HSE06 run on C4A3 (space group I-43m), Ni-on-Al substitution, 1/12 substitution finished: energy of substitution = 5.9 eV
PBEsol run on HfNb2C2 (space group C2/m), Zr-on-Hf substitution, 1/7 substitution finished: energy of substitution = 0.0 eV
rVV10 run on AgAuS (space group P2_1/m), Te-on-S substitution, 1/12 substitution finished: energy of substitution = 0.4 eV
SevenNet-l3i5 (machine-learned potential) run on stannite Cu2ZnGeTe4, Ni-on-Ge substitution, 1/4 substitution finished: energy of substitution = 0.8 eV
HSE06 run on Si11C3 (space group Cm), Sn-on-Si substitution (site 7 of 11), 1/33 substitution (remark: doubtful: it includes the strain energy of another functional's geometry) finished: energy of substitution = 1.7 eV
r2SCAN run on delafossite YCuO2 (space group R-3m), Pb-on-Y substitution, 1/7 substitution finished: energy of substitution = 7.5 eV
r2SCAN run on Ag5In3 (space group Cmmm), Pt-on-Ag substitution (site 1 of 3), 1/20 substitution (remark: doubtful) finished: energy of substitution = -0.6 eV
PET-OMat-S (machine-learned potential) run on PbCd3Se3Te (space group Pmm2), Sb-on-Te substitution, 1/4 substitution finished: energy of substitution = 1.3 eV